DFT results

Calculations on Pd<sub>5</sub>Cu<sub>4</sub>Ge<sub>2</sub>Sb [P3m1] with PET-OMat-S (machine-learned potential) yield an elastic constant C11 of 168.2 GPa, an elastic constant C12 of 147.1 GPa, an elastic constant C13 of 96.34 GPa, an elastic constant C33 of 126.3 GPa and an elastic constant C44 of 9.22 GPa.